First-principles data

Formula; System; Theory; Remark; Result
Br in place of one Mo atom 2.3 Å below the stepped Mo(321) surface; -; r²SCAN+rVV10 on rescaled rev-vdW-DF2 geometries; the same calculation in rev-vdW-DF2 missed its lab check on pure metals; "formation energy of substitutional Br on the Mo site relative to HBr(g) − 1/2 H2(g) and Mo(s) 4.21 eV; segregation energy relative to the equivalent site 4.0 Å below the surface (negative if this site is favored) 0.20 eV"
substitutional As at the Mo site 1.2 Å below the Si-terminated (10-11) surface of hexagonal MoSi2; As shifts off the site during geometry optimization; RPBE on rescaled rev-vdW-DF2 geometries; "the same calculation in rev-vdW-DF2 missed its lab check on pure metals; a host atom moved far off its site; metastable, as the impurity lies lower away from the site"; "substitution energy of As for Mo (As referenced to gas-phase AsH3 minus 3/2 H2, Mo to solid Mo) 1.23 eV; segregation energy relative to the equivalent site 4.6 Å below the surface (negative if this site is favored) -3.14 eV"